First-principles data

Compound	System	Method	Remark	Result
the gas-phase dissociative electron attachment e⁻ + CFClBr2 → CFBr2 + Cl⁻	-	r²SCAN-D4//ωB97X-D3(BJ)	not checked against measurements	thermochemical threshold energy at 0 K -0.55 eV
amorphous indium gallium zinc oxide with an atomic ratio of In:Ga:Zn = 1:3:2	O atom (bonded to 1 In, 1 Ga and 1 Zn; to 2 In and 1 Zn without the defect; 2.68 Å from the defect) at interstitial H (charge -1; as H on metal; nearest metals Zn at 1.9 Å, In at 1.9 Å, Ga at 2.6 Å, In at 2.8 Å and Zn at 2.8 Å)	DFT-r2SCAN	not checked against measurements; a learned potential made the glass; usually not the lowest form at this charge; includes a lasting rearrangement of the glass; without the cell's charged background, about 0.2 eV higher per unit of positive charge; with the core hole its sign may differ	initial-state O 1s binding-energy shift (relative to its element's mean in the defect-free film) -0.44 eV; initial-state O 1s binding-energy shift (relative to the same atom without the defect) 0.21 eV
fluorinated β-Ga2O3(010) with 11.6 F/nm²	ligand transfer F* + AlCl(CH3)2 → Cl* + AlF(CH3)2, which hands Cl to a top Ga atom (originally bonded to 3 F and 2 O; already with 2 Cl in place of as many F), simulation cell with a 1.37 nm² cross-section parallel to the surface	rev-vdW-DF2//r²SCAN+rVV10	r2SCAN+rVV10 missed its lab check on barriers; a higher saddle may lie on the way; other bonds change too; the ligand ends on another atom; the surface is metastable, as it has a lower form	overall barrier (largest rise from any state to a later one, desorption included) 1.31 eV
otherwise H-covered Ge(001)-2×1	reaction Cl* + H* → HCl(g) (recombinative desorption; both atoms leave one Ge atom) with both atoms from the first of two neighbouring top atoms that aren't dimerised (GeH-Cl and SnH-H), 2.56 nm² cell	r²SCAN+rVV10	this method missed its lab check on barriers	activation barrier 1.91 eV; reverse barrier (from the adsorbed products) 0.87 eV
acetylacetone (enol) adsorbed on fluorinated wurtzite ZnO(10-10), with 11.9 F per nm²	coverage 0.75 per nm², intact	rev-vdW-DF2//r²SCAN+rVV10	not checked against measurements; the surface is metastable, as it has a lower form; at best metastable, as a reacted form is lower in r2SCAN+rVV10; a bond of the surface opens	adsorption energy (negative if bound) -1.08 eV
gas-phase reaction Al(C2H5)2Cl → Al(C2H5) + CH3CH2Cl	-	rev-vdW-DF2//PBE0-D3(BJ)	not checked against measurements	reaction enthalpy at 298 K 303.1 kJ/mol
wurtzite GaN	Nb_Ga defect, spin state with total moment 1 μB for defect charge +1 and 2 μB for defect charge 0	HISS	-	mass-weighted displacement ΔQ between the charge states (+1/0) 1.24 amu^½ Å; largest displacement of an atom between the charge states (+1/0) 0.11 Å
amorphous In-Ga-Zn oxide (In:Ga:Zn = 10:1:1)	In atom (neighbours O at 2.05, 2.09 and 2.09 Å; H at 1.85 and 2.01 Å; nearest metal In at 3.36 Å; 1.66 Å from the defect) at an O vacancy holding two H (charge 0; as two H on metals; the missing O was bonded to 3 In; nearest metals In at 1.7 Å, In at 2.3 Å, In at 2.3 Å, In at 3.1 Å and In at 3.6 Å)	DFT-r2SCAN	such values missed their lab check, which had only other elements; a learned potential made the glass; the sign means little, as η is near 1	quadrupole coupling C_Q of ¹¹⁵In -126 MHz; field-gradient asymmetry η 0.88
AlH2F* → AlHF* + H* on W(110)	-	harmonic transition-state theory on optB88-vdW//rev-vdW-DF2	the same calculation in rev-vdW-DF2 missed its lab check on barriers; no saddle, as the path falls straight to the products	log10 of the forward rate constant in s⁻¹ (200 °C) 12.8; log10 of the forward rate constant in s⁻¹ (300 °C) 12.9; log10 of the forward rate constant in s⁻¹ (400 °C) 12.9; log10 of the backward rate constant in s⁻¹ (300 °C, per site at unit coverages) 11.7; log10 of the reaction probability per collision from the gas (300 °C) 0.0
vacuum-separated Hf0.5Zr0.5O2 (100) slab containing 6 cation planes and constructed from the non-centrosymmetric orthorhombic structure (space group Pca2_1)	polar axis along c, alternating Hf and Zr planes, 3 H2O adsorbed per 26 Å² surface cell on each side	r²SCAN+rVV10	not checked against measurements	mean Bader charge of H2O bound to no cations (at the polarization's positive face) -0.01 e; mean bond length of H2O bound to 1 cation (at the polarization's positive face) 2.41 Å; mean Bader charge of H2O bound to 1 cation (at the polarization's positive face) 0.02 e
amorphous In-Ga-Zn oxide (In:Ga:Zn = 1:1:2)	O atom (bonded to 1 In and 3 Zn; 3.83 Å from the defect) at an O vacancy (charge 0; the missing O was bonded to 2 In and 1 Ga; nearest metals In at 2.0 Å, In at 2.4 Å, Ga at 2.6 Å, Zn at 3.1 Å and In at 3.8 Å)	LAK on r²SCAN geometries	such values missed their lab check; a learned potential made the glass	quadrupole coupling C_Q of ¹⁷O -1.45 MHz
adsorbate-free Cu(111)	reacted SiH3(NiPr2) (split into C6H16NSi (on Cu) and H (on Cu)), 1.14 nm⁻² coverage	r²SCAN on r²SCAN+rVV10 geometries	other products may be lower	work function with the adsorbate 3.82 eV
atomic hydrogen on Pt(111)	2.1 H/nm², most stable site	rev-vdW-DF2	-	height of H above the clean surface's top atoms 1.68 Å; distance from H to the nearest Pt 1.56 Å; Bader charge of H 0.04 e
gaseous WO2Br2	10 Pa in N2 carrier gas at 100 Pa	unimolecular rate theory on ωB97M(2)//PBE0-D3(BJ)	the same calculation in ωB97M-V missed its lab check on main-group rates	log10 of an upper bound on the total one-step unimolecular decomposition rate in s⁻¹ (100 °C) -37.2; log10 of an upper bound on the total one-step unimolecular decomposition rate in s⁻¹ (200 °C) -26.2; log10 of an upper bound on the total one-step unimolecular decomposition rate in s⁻¹ (300 °C) -19.1; log10 of an upper bound on the total one-step unimolecular decomposition rate in s⁻¹ (400 °C) -14.3
amorphous InGaZnO4	O atom (bonded to 1 Ga and 3 Zn; 2.71 Å from the defect) at an O vacancy (charge +2; the missing O was bonded to 2 Ga and 1 Zn; nearest metals Zn at 1.8 Å, Ga at 2.2 Å, Ga at 2.3 Å, Zn at 2.9 Å and Zn at 3.4 Å)	LAK on r²SCAN geometries	such values missed their lab check; a learned potential made the glass	quadrupole coupling C_Q of ¹⁷O -1.46 MHz
monolayer BN on a polar monolayer of CuBiP2Se6	√7×√7 on 1×1 cells, rotated by 19°, the polar layer strained to fit, the polar layer's dipole away from BN, which lies on its side without the Cu	HSE06 on r²SCAN+rVV10 geometries	not checked against measurements	calculated band gap 2.19 eV